Computed values

BaSbAsO6 in P-31m
functional: mBJ
average electron effective mass: 0.80 m_0

monoclinic ZrTeSe4 in C2/m, ε_biax = +1.5% in the (100) plane
functional: rev-vdW-DF2
average electron effective mass: 0.11 m_0

Si2CN4 in Aea2, -3% biaxial strain in the (010) plane
functional: PBEsol
average electron effective mass: 0.88 m_0

monoclinic FeBiTe in P2_1/c
functional: WC
remark: doubtful: the gap is so narrow that the bands may be inverted
average electron effective mass: 0.82 m_0